Simulation summary

With r2SCAN, we obtain for Al4CuPd2Y [R-3m, #166] a states at the Fermi level per eV per atom of its element (Y 4d) of 0.75, a states at the Fermi level per eV per atom of its element (Pd 4d) of 0.15, a states at the Fermi level per eV per atom of its element (Cu 3d) of 0.083 and a states at the Fermi level per eV per atom of its element (Al 3p) of 0.31.
With r2SCAN, we obtain for Ga3Fe2 [P-3m1, #164] a states at the Fermi level per eV per atom of its element (Fe 3d) of 0.44, a states at the Fermi level per eV per atom of its element (Ga 4s) of 0.022 and a states at the Fermi level per eV per atom of its element (Ga 4p) of 0.17.
With r2SCAN, we obtain for Ca6In5N [R-3c] a states at the Fermi level per eV per atom of its element (Ca 3d) of 0.39, a states at the Fermi level per eV per atom of its element (In 5s) of 0.022, a states at the Fermi level per eV per atom of its element (In 5p) of 0.55 and a states at the Fermi level per eV per atom of its element (N 2p) of 0.050.
Calculations on Al2Au4TiSc [P4/mmm, #123] with r2SCAN yield a states at the Fermi level per eV per atom of its element (Sc 3d) of 0.48, a states at the Fermi level per eV per atom of its element (Ti 3d) of 0.85, a states at the Fermi level per eV per atom of its element (Au 5d) of 0.066 and a states at the Fermi level per eV per atom of its element (Al 3p) of 0.23.
Calculations on NiFe2Ge2 [Pmma, #51] with r2SCAN yield a states at the Fermi level per eV per atom of its element (Fe 3d) of 0.93, a states at the Fermi level per eV per atom of its element (Ni 3d) of 0.80, a states at the Fermi level per eV per atom of its element (Ge 4s) of 0.040 and a states at the Fermi level per eV per atom of its element (Ge 4p) of 0.27.
Calculations on KAgZrTeSe2 [P21/m] with r2SCAN+rVV10 yield a states at the Fermi level per eV per atom of its element (Ag 4d) of 0.008, a states at the Fermi level per eV per atom of its element (Zr 4d) of 0.099, a states at the Fermi level per eV per atom of its element (Te 5s) of 0.00, a states at the Fermi level per eV per atom of its element (Te 5p) of 0.044 and a states at the Fermi level per eV per atom of its element (Se 4p) of 0.006.
With r2SCAN+rVV10, we obtain for Au2EuSrSb2 [P-3m1, #164] a states at the Fermi level per eV per atom of its element (Sr 4d) of 0.048, a states at the Fermi level per eV per atom of its element (Eu 5d) of 0.25, a states at the Fermi level per eV per atom of its element (Eu 4f) of 0.11, a states at the Fermi level per eV per atom of its element (Au 5d) of 0.021, a states at the Fermi level per eV per atom of its element (Sb 5s) of 0.006 and a states at the Fermi level per eV per atom of its element (Sb 5p) of 0.058.
Calculations on BiPtGaO6 [P-31c] with r2SCAN yield a states at the Fermi level per eV per atom of its element (Bi 6s) of 0.014, a states at the Fermi level per eV per atom of its element (Bi 6p) of 0.004, a states at the Fermi level per eV per atom of its element (Pt 5d) of 0.36, a states at the Fermi level per eV per atom of its element (Ga 4s) of 0.003, a states at the Fermi level per eV per atom of its element (Ga 4p) of 0.003 and a states at the Fermi level per eV per atom of its element (O 2p) of 0.14.
With r2SCAN+U+rVV10, we obtain for V3NaCl8 [R-3m, #166] a states at the Fermi level per eV per atom of its element (V 3d) of 0.80 and a states at the Fermi level per eV per atom of its element (Cl 3p) of 0.060.
Calculations on Cd3Dy [Cmcm, #63] with r2SCAN yield a states at the Fermi level per eV per atom of its element (Dy 5d) of 1.04 and a states at the Fermi level per eV per atom of its element (Cd 4d) of 0.010.
With r2SCAN, we obtain for Pd5FeSe [P4/mmm, #123] a states at the Fermi level per eV per atom of its element (Fe 3d) of 1.02, a states at the Fermi level per eV per atom of its element (Pd 4d) of 0.38 and a states at the Fermi level per eV per atom of its element (Se 4p) of 0.52.
Calculations on Sr2PtAg3 [Cm] with r2SCAN yield a states at the Fermi level per eV per atom of its element (Sr 4d) of 0.35, a states at the Fermi level per eV per atom of its element (Pt 5d) of 0.19 and a states at the Fermi level per eV per atom of its element (Ag 4d) of 0.029.
With r2SCAN, we obtain for ordered Mg4In0.5Ga2.5 [I-4, #82] a states at the Fermi level per eV per atom of its element (In 5s) of 0.14, a states at the Fermi level per eV per atom of its element (In 5p) of 0.72, a states at the Fermi level per eV per atom of its element (Ga 4s) of 0.090 and a states at the Fermi level per eV per atom of its element (Ga 4p) of 0.76.
With r2SCAN, we obtain for Nd2Zn15Ge2 [R-3m] a states at the Fermi level per eV per atom of its element (Nd 5d) of 0.65, a states at the Fermi level per eV per atom of its element (Zn 3d) of 0.006, a states at the Fermi level per eV per atom of its element (Ge 4s) of 0.066 and a states at the Fermi level per eV per atom of its element (Ge 4p) of 0.18.
Calculations on Ni3Co2Ti4 [C2/m, #12] with r2SCAN yield a states at the Fermi level per eV per atom of its element (Ti 3d) of 0.81, a states at the Fermi level per eV per atom of its element (Co 3d) of 0.36 and a states at the Fermi level per eV per atom of its element (Ni 3d) of 0.39.
Calculations on Au6CuMg [P4/mmm, #123] with r2SCAN yield a states at the Fermi level per eV per atom of its element (Cu 3d) of 0.068 and a states at the Fermi level per eV per atom of its element (Au 5d) of 0.10.
With r2SCAN, we obtain for La2Au4SnGe3 [P-4m2] a states at the Fermi level per eV per atom of its element (Ge 4p) of 0.37.
With r2SCAN, we obtain for ZnTa4Si [I422, #97] a states at the Fermi level per eV per atom of its element (Ta 5d) of 0.66, a states at the Fermi level per eV per atom of its element (Zn 3d) of 0.032 and a states at the Fermi level per eV per atom of its element (Si 3p) of 0.074.
Calculations on Zn3PtLa2 [Pmm2, #25] with r2SCAN yield a states at the Fermi level per eV per atom of its element (La 5d) of 1.05, a states at the Fermi level per eV per atom of its element (La 4f) of 0.12, a states at the Fermi level per eV per atom of its element (Pt 5d) of 0.11 and a states at the Fermi level per eV per atom of its element (Zn 3d) of 0.008.
Calculations on ZnAuAc [P63/mmc, #194] with r2SCAN yield a states at the Fermi level per eV per atom of its element (Ac 6d) of 1.16, a states at the Fermi level per eV per atom of its element (Ac 5f) of 0.20, a states at the Fermi level per eV per atom of its element (Au 5d) of 0.050 and a states at the Fermi level per eV per atom of its element (Zn 3d) of 0.006.
With r2SCAN, we obtain for MoW3V3 [P-1, #2] a states at the Fermi level per eV per atom of its element (V 3d) of 0.78, a states at the Fermi level per eV per atom of its element (W 5d) of 0.30 and a states at the Fermi level per eV per atom of its element (Mo 4d) of 0.31.
Calculations on Al3AgCu4La2 [P-4m2, #115] with r2SCAN yield a states at the Fermi level per eV per atom of its element (La 5d) of 1.23, a states at the Fermi level per eV per atom of its element (La 4f) of 0.091, a states at the Fermi level per eV per atom of its element (Cu 3d) of 0.14, a states at the Fermi level per eV per atom of its element (Ag 4d) of 0.083 and a states at the Fermi level per eV per atom of its element (Al 3p) of 0.80.
Calculations on Ga3Y7N2 [Cmmm, #65] with r2SCAN yield a states at the Fermi level per eV per atom of its element (Y 4d) of 0.49, a states at the Fermi level per eV per atom of its element (Ga 4s) of 0.009, a states at the Fermi level per eV per atom of its element (Ga 4p) of 0.16 and a states at the Fermi level per eV per atom of its element (N 2p) of 0.019.
Calculations on Mn2Zr3 [C2/c, #15] with r2SCAN yield a states at the Fermi level per eV per atom of its element (Zr 4d) of 1.03 and a states at the Fermi level per eV per atom of its element (Mn 3d) of 0.51.